With the study of doping limits (r2SCAN+rVV10, against HSE06's band edges), we obtain for WSi2N4 [P63/mmc] a p-type Fermi-level pinning energy above the valence-band maximum of -1.03 eV, an n-type doping limit below the CBM of 0.58 eV and a larger of the n-type and p-type doping limits of 0.58 eV. Calculations on Li2W5S12 [P2, monoclinic] with the study of doping limits (r2SCAN+rVV10, against HSE06's band edges) yield a p-type Fermi-level pinning energy above the valence-band maximum of 0.47 eV, an n-type doping limit below the CBM of 0.94 eV and a min(n-type doping limit below CBM, p-type doping limit above VBM) of 0.47 eV. With the study of doping limits (r2SCAN+rVV10, against HSE06's band edges), we obtain for SnGeSeS [Pmc21] a p-type Fermi-level pinning energy above the valence-band maximum of -0.18 eV and an n-type doping limit below the CBM of 0.42 eV. Calculations on Rb2BeO2 [P2_1/c, monoclinic] with the study of doping limits (r2SCAN, against HSE06's band edges) yield a p-type Fermi-level pinning energy above the valence-band maximum of 0.30 eV and an n-type doping limit below the CBM of 1.09 eV.